First-principles data

amorphous InGaZnO₄ with a low mass density of 4.75 g cm⁻³, O atom (bonded to 1 In and 2 Ga; 3.73 Å from the defect) at interstitial H (charge -1; as a hydroxyl; nearest metals Zn at 2.5 Å, In at 2.6 Å, Zn at 2.6 Å, In at 3.0 Å and Zn at 3.0 Å) | LAK on r2SCAN geometries (remark: such values missed their lab check; a learned potential made the glass; it may ionize in a larger cell; metals trap two of the electrons, and in HSE06 such forms are almost never as stable as charge +1) | quadrupole coupling C_Q of ¹⁷O 5.53 MHz